Calculated properties

## Al6Re [Cmcm], vacancy-N pair (V_Al–N_i), vacancy on the 8f Al site, in another hole beside the vacant site
r2SCAN + defect scattering theory results
remark: not checked against measurements; only the initial slope, as a whole at.% may add far less
Δρ_0,avg/c in the dilute limit: 100 μΩ cm per at.%
specific residual resistivity along the a axis (dilute limit): 148 μΩ cm per at.%
residual resistivity increase per at.% of defects along [010], dilute limit: 78.1 μΩ cm per at.%
residual resistivity increase per at.% of defects along [001], dilute limit: 74.8 μΩ cm per at.%

## ditantalum silicide [I4/mcm], vacancy-O pair (V_Ta–O_i)
LAK + defect scattering theory results
remark: not checked against measurements; spin-orbit coupling would change it
Δρ_0,avg/c in the dilute limit: 63.6 μΩ cm per at.%